Compound  Space group  System  Theory  Remark  Bulk modulus K [GPa]  lab value
CsGeI₃  R3m  -  PBEsol+D3(BJ)  doubtful: this method may have relaxed the cell to another structure than the given one  25  -
InW₃  Fm-3m  -  r2SCAN  -  257  -
NaCdC₁₂  P6/mmm  -  GFN1-xTB (tight binding)  -  109  -
B2 ScAl  -  -  LDA  -  87  -
ZnSnO3  R-3  on the lattice of ZnGeO3  PBEsol  -  311  -
SrHfCO  P3m1  -  MACE-MPA-0 (machine-learned potential)  -  103  -
Co₂CuAl₂  R-3m  -  PET-OMat-S (machine-learned potential)  -  131  -
TiMnS₄  P2₁/c  -  MACE-MPA-0 (machine-learned potential)  -  33  -
CaB₂PtO₆  R-3  -  PET-OMat-S (machine-learned potential)  -  120  -
HfNbAl₆  C2/m  -  PET-OMat-S (machine-learned potential)  -  115  -
ordered WGe₀.₆Si₁.₄  Fmm2  -  PET-MAD-S 1.6 (machine-learned potential)  -  192  -
Sr₂ZrRuO₆  P4/mmm  -  MACE-MPA-0 (machine-learned potential)  -  156  -
LiMgSn  P6₃/mmc  -  PET-OMAD-S (machine-learned potential)  -  36  -
Sn3Zr3N8  Imm2  -  MACE-MPA-0 (machine-learned potential)  -  147  -
SnSi5C6  P3m1  -  PBE  -  192  -
Ga₄PAsSb₂  P3m1  -  PET-MAD-S 1.6 (machine-learned potential)  -  58  -
In2GaP2As  Imm2  -  r2SCAN  -  71  -
K2TaSbO6  P4/mmm  -  MACE-MPA-0 (machine-learned potential)  -  157  -
Co₁₀B₄CTe  I422  -  MACE-MPA-0 (machine-learned potential)  -  238  -
Ni2SeS  P-6m2  -  r2SCAN  -  134  -
LiGaTe₂  R3m  lattice fixed to that of LiInTe₂  PET-OMat-S (machine-learned potential)  -  12  -
Mo₃Pt  Pm-3m  -  MACE-MPA-0 (machine-learned potential)  -  276  -
CsCl-type CsBr  Pm-3m  -  PET-MAD-S 1.6 (machine-learned potential)  -  14  bulk modulus 15.7 GPa (B2 (CsCl-type))
cubic Li₃Bi  Fm-3m  -  vdW-DF-C09  -  31  -